DFT results

With PET-OMat-S (machine-learned potential), we obtain for CdZnO2 [P3m1] an atomic volume of 14.6 Å3/atom.
With HSE06@PBE, we obtain for GaBP$_{2}$ [R3m] (under biaxial strain of +2% in the (0001) plane) a calculated minimum vertical band gap of 1.791 eV.
Calculations on ZrSi$_{2}$O$_{6}$ [C222] with PW91 (remark: doubtful: it includes the strain energy of another functional's geometry) yield an E$_{f}$ of -2.95 eV per atom.
With PW91, we obtain for a free-standing 2D crystal of hafnium oxide (HfO$_{2}$) a VBM depth below vacuum of 7.95 eV.